Within SevenNet-0 (machine-learned potential), Ga3N2P (P3m1) is found to have a formation energy of -0.17 eV per atom.
La3RhAl3Ge2 (P-62m) was studied in HSE06 (remark: doubtful: it includes the strain energy of another functional's geometry), where its formation energy equals -0.91 eV per atom.
LaPtSi2 (Cmcm) was studied in rev-vdW-DF2 (remark: doubtful: it includes the strain energy of another functional's geometry), where its formation energy equals -1.04 eV per atom.
Within r2SCAN, Ba2Ni3PdP8 (P-4m2) is found to have a formation energy of -0.76 eV per atom.
Within r2SCAN, Sc2Ge2Te5 (Cm) is found to have a formation energy of -0.77 eV per atom.
Y3ScGe8 (C222) was studied in MACE-MPA-0 (machine-learned potential), where its formation energy equals -0.47 eV per atom.
ZrCuSn (Pnma) was studied in r2SCAN, where its formation energy equals -0.43 eV per atom.
Within PBEsol, VMoNi12In2 (I4/mmm) is found to have a formation energy of -0.16 eV per atom.
Within LDA, Al2TeSSe (Cc) is found to have a formation energy of -0.75 eV per atom.
RbK7H2Cl2Br4 (Cm) was studied in PBEsol, where its formation energy equals -1.46 eV per atom.
Fr2HCl (R-3m) was studied in HSE06, where its formation energy equals -1.05 eV per atom.
Pt3TeS2Se3 (Cm) was studied in BEEF-vdW (remark: doubtful: it includes the strain energy of another functional's geometry), where its formation energy equals -0.31 eV per atom.
Mn4ZnGaC2 (P-6m2) was studied in r2SCAN (remark: doubtful), where its formation energy equals -0.17 eV per atom.
Within vdW-DF2, SrSn2O3 (Cmcm) is found to have a formation energy of -2.11 eV per atom.
MnIrCoGe (F-43m) was studied in r2SCAN (remark: doubtful: it includes the strain energy of another functional's geometry), where its formation energy equals -0.38 eV per atom.
V2W6CN7 (P3m1) was studied in PBEsol, where its formation energy equals -0.60 eV per atom.
RhNi2Al3 (P4/mmm) was studied in r2SCAN+rVV10, where its formation energy equals -0.82 eV per atom.
Within r2SCAN+rVV10, Fe6Ge2P (P-62m) (remark: doubtful: it includes the strain energy of another functional's geometry) is found to have a formation energy of -0.13 eV per atom.
Within LDA, Ni5CuAl4 (P4/mmm) (remark: doubtful: it includes the strain energy of another functional's geometry) is found to have a formation energy of -0.55 eV per atom.
HfNiGe (Pnma) was studied in HSE06 (remark: doubtful: it includes the strain energy of another functional's geometry), where its formation energy equals -0.81 eV per atom.
Within LDA, ordered Zr0.25Ti0.75Se2 (R-3m) (remark: doubtful: it includes the strain energy of another functional's geometry) is found to have a formation energy of -1.16 eV per atom.
Within vdW-DF2, Ba2Ca7 (P-31m) is found to have a formation energy of 0.04 eV per atom.
Within SOGGA, CoPtSe4 (P1) (remark: doubtful: it includes the strain energy of another functional's geometry) is found to have a formation energy of -0.37 eV per atom.
Within r2SCAN+SOC, TiAg4 (I4/m) (remark: doubtful: it includes the strain energy of another functional's geometry) is found to have a formation energy of 0.06 eV per atom.